According to transition-state theory on r2SCAN+rVV10, (cyclopentadienyl)tris(dimethylamido)hafnium adsorbed on a full inhibitor layer of butylphosphonic acid (bound by BuPO3H2 + OH* → PC4H10O3* + H2O; 3.3 per nm²) on non-crystalline HfO2 with 6.7 surface OH groups per square nanometer (1.19 nm² supercell, gas pressure 10 Pa) (remark: not checked against measurements; one patch of a glass that a learned potential made; with estimated vibrations) has a log10 of the equilibrium fractional coverage by the intact molecule at 250 °C, ignoring reactions of -7.9.
According to transition-state theory on HSE06-D3(BJ)//r2SCAN+rVV10, bis(acetylacetonato)dioxomolybdenum adsorbed on a full inhibitor layer of acetic acid (bound by AcOH + NH2* → C2H3O2* + NH3; 4.3 per nm²) on amorphous Si3N4 with 4.3 NH2 and 4.3 NH per nm² (1.16 nm² cell, gas at 10 Pa) (remark: not checked against measurements; one patch of a glass that a learned potential made; the slab has a lower form; with estimated vibrations) has a log10 of the equilibrium fractional coverage by the intact molecule at 250 °C, ignoring reactions of -4.9.
According to transition-state theory on optB88-vdW//r2SCAN+rVV10, RuO4 adsorbed on a full inhibitor layer of hexafluoroacetylacetone (enol) (bound by Hhfac → C5HO2F6* + ½ H2; 2.7 per nm²) on bare Cu(111) surface (1.48 nm² supercell, gas pressure 10 Pa) (remark: not checked against measurements; the inhibitors move aside, over an unknown barrier; with estimated vibrations) has a log10 of the equilibrium fractional coverage by the intact molecule at 250 °C, ignoring reactions of 0.0.
According to transition-state theory on optB88-vdW//r2SCAN+rVV10, bis(dimethylamino)dimethylsilane adsorbed on non-crystalline TiO2 with 4.1 surface OH groups per square nanometer (1.46 nm² supercell, gas pressure 10 Pa) (remark: not checked against measurements; one patch of a glass that a learned potential made) has a log10 of the equilibrium fractional coverage by the intact molecule at 250 °C, ignoring reactions of -4.3.
According to transition-state theory on rev-vdW-DF2//r2SCAN+rVV10, bis(ethylcyclopentadienyl)ruthenium adsorbed on a full inhibitor layer of bis(dimethylamino)dimethylsilane (bound by SiMe2(NMe2)2 + H* → SiC4H12N* + C2H7N; 2.1 per nm²), less one molecule per cell, on non-crystalline SiO2 with 4.1 surface OH groups per square nanometer (1.45 nm² supercell, gas pressure 10 Pa) (remark: not checked against measurements; one patch of a glass that a learned potential made; the reference layer relaxed to a lower form; the slab has a lower form; with estimated vibrations) has a log10 of the equilibrium fractional coverage by the intact molecule at 250 °C, ignoring reactions of -6.8.
At the transition-state theory on r2SCAN+rVV10 level, MoCl5 adsorbed on a full inhibitor layer of acetic acid (bound by AcOH → C2H3O2* + ½ H2; 7.2 per nm²) on bare Pt(111) surface (1.67 nm² supercell, gas pressure 10 Pa) (remark: not checked against measurements; each molecule is taken to wait as the bound ion; the adsorbed precursor is ionized, so this holds only at about one per cell; with estimated vibrations) shows a log10 of the equilibrium fractional coverage by the intact molecule at 400 °C, ignoring reactions of -2.3.
At the transition-state theory on HSE06-D3(BJ)//r2SCAN+rVV10 level, tricarbonyl(cycloheptatriene)molybdenum adsorbed on a full inhibitor layer of butylphosphonic acid (bound by BuPO3H2 + OH* → PC4H10O3* + H2O; 5.4 per nm²), less one molecule per cell, on non-crystalline Al2O3 with 7.2 surface OH groups per square nanometer (1.11 nm² supercell, gas pressure 10 Pa) (remark: not checked against measurements; one patch of a glass that a learned potential made; the reference layer relaxed to a lower form; the slab has a lower form; with estimated vibrations) shows a log10 of the equilibrium fractional coverage by the intact molecule at 250 °C, ignoring reactions of -7.7.
At the transition-state theory on HSE06-D3(BJ)//r2SCAN+rVV10 level, aniline adsorbed on silicon (100) surface, 2×1 dimer reconstruction, with one chlorine atom on each dimer atom (1.18 nm² supercell, gas pressure 10 Pa) (remark: not checked against measurements) shows a log10 of the equilibrium fractional coverage by the intact molecule at 250 °C, ignoring reactions of -9.0.